Formula, Symmetry, System, Functional, Remark, Result
ReSi/SiGe(100) Schottky contact, -, -, r2SCAN with HSE06 band edges, -, ΦBn 0.956 eV; ΦBp 0.0784 eV
"hexagonal La(0001) deposited on monoclinic La2SiO5(010), coincidence cell 2", -, -, r2SCAN+rVV10 with HSE06 band edges, this method failed a lab check: a barrier's change between two metals on one substrate, ΦBn 1.39 eV; ΦBp 4.85 eV
Fm-3m Pd(100) on P4/nmm LaCuOSe(102), -, -, r2SCAN+rVV10, this method failed a lab check: work of separation, ideal work of separation (W_sep) 1.82 J m-2
"junction between K0.5Na0.5Ta0.5Nb0.5O3 and BiScO3, strained to K0.5Na0.5Ta0.5Nb0.5O3 (001)", -, -, a dielectric-dependent hybrid + SOC, -, valence-band offset (K0.5Na0.5Ta0.5Nb0.5O3 minus BiScO3) -0.818 eV; calculated band gap of K0.5Na0.5Ta0.5Nb0.5O3 3.46 eV; calculated band gap of BiScO3 3.61 eV
orthorhombic CsCuO(100)/rhombohedral CsGeI3(11-20) stack, -, -, r2SCAN+rVV10, -, ideal work of separation (W_sep) 0.200 J m-2; minimum atom–atom distance between film and substrate 3.21 Å; interface dipole -1.41 eV
"Pm-3m CoAl(100) on P-43m Cu3NbSe4(100), fit 2", -, -, r2SCAN+rVV10, this method failed a lab check: work of separation, ideal work of separation (W_sep) 2.56 J m-2
Mo(110)/1L-SnSe contact, -, -, r2SCAN+rVV10 with HSE06 band edges, "the sheet didn't stay whole; this method failed a lab check: a barrier's change between two contacts, against spectra", ΦBn 0.498 eV; ΦBp 1.05 eV
AsSe3, "C2/c, monoclinic", without spin polarization, r2SCAN+D4, -, formation energy -0.05 eV/atom